{"formula": "the gas-phase abstraction SiH2I2 + H → SiHI2 + H2", "xc": "ωB97M-V//ωB97X-D3(BJ)", "reaction enthalpy ΔHr (298 K) [kJ/mol]": -64.4, "reaction free energy ΔG at 100 °C and 1 bar [kJ/mol]": -73.8, "reaction free energy ΔG at 200 °C and 1 bar [kJ/mol]": -76.4, "reaction free energy ΔG at 300 °C and 1 bar [kJ/mol]": -78.9, "reaction free energy ΔG at 400 °C and 1 bar [kJ/mol]": -81.3}
{"formula": "gas-phase reaction ZnH(nPr) → ZnH2 + propene", "xc": "ωB97M(2)//PBE0-D3(BJ)", "remark": "not checked against measurements", "ΔrH(298 K) [kJ/mol]": 97.4}
{"formula": "gas-phase reaction WBr5 + NH3 → WBr4(NH2) + HBr", "xc": "CCSD(T)//PBE0-D3(BJ)", "remark": "not checked against measurements; spin-orbit coupling is treated only roughly", "ΔrH(298 K) [kJ/mol]": -10.7}
{"formula": "gas-phase oxidative addition Mo(CH2CHCH2)Cp(CO) + SiH4 → MoH(CH2CHCH2)(SiH3)Cp(CO)", "xc": "ωB97M-V//ωB97X-D3(BJ)", "remark": "this method missed its lab check on transition metals' reaction enthalpies; the bond is only partly broken in the product", "reaction enthalpy ΔHr (298 K) [kJ/mol]": -117.6, "reaction free energy ΔG at 100 °C and 1 bar [kJ/mol]": -55.8, "reaction free energy ΔG at 200 °C and 1 bar [kJ/mol]": -39.1, "reaction free energy ΔG at 300 °C and 1 bar [kJ/mol]": -22.7, "reaction free energy ΔG at 400 °C and 1 bar [kJ/mol]": -6.4}
{"formula": "ligand redistribution IrF₆(g) + AlH(CH₃)₂(g) → IrHF₅(g) + Al(CH₃)₂F(g)", "xc": "PW6B95-D3(BJ)//ωB97X-D3(BJ)", "remark": "not checked against measurements; strong spin-orbit coupling is left out", "reaction enthalpy ΔHr (298 K) [kJ/mol]": -207.5}
{"formula": "gas-phase reaction PMe3 + HF → PMe2F + CH4", "xc": "r2SCAN-D4//PBE0-D3(BJ)", "ΔrH(298 K) [kJ/mol]": -69.3}
{"formula": "gas-phase reaction Hf(N(CH3)2)3Cp + SiH3NHSiH3 → Hf(N(SiH3)2)(N(CH3)2)3 + CpH", "case": "second reactant: a molecular model of an imide bridge; surface modeled: silicon nitride", "xc": "PW6B95-D3(BJ)//ωB97X-D3(BJ)", "remark": "not checked against measurements", "reaction enthalpy ΔHr (298 K) [kJ/mol]": 53.4}
{"formula": "gas-phase reaction Al(CH3)3 + SiF(OH)(OSiH3)2 → Al(OSiF(OSiH3)2)(CH3)2 + CH4", "case": "second reactant: a molecular model of a silanol beside a fluoride; surface modeled: silica", "xc": "PBE0-D3(BJ)//ωB97X-D3(BJ)", "remark": "not checked against measurements; the new group bends back onto the metal, which a surface may not allow", "reaction enthalpy ΔHr (298 K) [kJ/mol]": -176.9}